First-principles data

an O vacancy near the interface of monoclinic ZrO2(001) on amorphous SiO2, 1.8 Å into the monoclinic ZrO2 from interface 2, at a site bonded to 3 Zr by r2SCAN meta-GGA (remark: one site in one model; the same calculation in HSE06 missed its lab check) -> transition level above valence band of monoclinic ZrO2 (+1/0) 3.46 eV